mBEEF run on In2Al3As5(010) (No. 8), 6.2 Å thick (remark: doubtful: it includes the strain energy of another functional's geometry) finished: surface energy = 0.7 J m-2
WC run on Ag5Al(10-10) (No. 189), 17.1 Å thick (remark: doubtful: it includes the strain energy of another functional's geometry) finished: surface energy = 1.2 J m-2
SevenNet-l3i5 (machine-learned potential) run on Y2Sc6AlGaN10 (No. 5) finished: maximum zone-centre vibrational frequency of the computational cell = 654.4 cm⁻¹
BEEF-vdW run on Nb5Mo4 (I4/mmm), (110) surface, 20.4 Å film (remark: doubtful: it includes the strain energy of another functional's geometry) finished: surface energy = 2.6 J m-2